Formula; Symmetry; Functional; Energy separation of the spin-split valence bands [meV]; Conduction band spin-splitting energy [meV]
Li2AgScI6; R3; r2SCAN + SOC; 49; 0.00